DFT results

rev-vdW-DF2 predicts that the surface reaction Mo(NH)F2(ads) → MoNF2(ads) + H(ads) on the Mo/N-terminated (001) plane of β-Mo2N (remark: the barrier may be too low, as DFT didn't follow the whole path) has a N-H bond length in the transition state (breaking bond) of 1.34 Å, a magnitude of the TS imaginary frequency with the slab atoms held fixed of 1171 1/cm, a net adsorbate charge at the transition state from Bader analysis of -1.20 e and a ΔE_ZPE‡ for the forward reaction of -0.14 eV.
rev-vdW-DF2 gives the rearrangement of adsorbed Ta(NH3)F3 to adsorbed Ta(NH2)(HF)F2 on the N-terminated (10-11) surface of ε-TaN (remark: the saddle has no imaginary mode on a rigid slab; a lower path, on which other bonds change too, may exist) a N-H bond length in the transition state (breaking bond) of 1.86 Å, a F–H distance in the transition state, forming bond of 0.98 Å, a net adsorbate charge at the transition state from Bader analysis of -0.03 e and a ΔE_ZPE‡ for the forward reaction of -0.11 eV.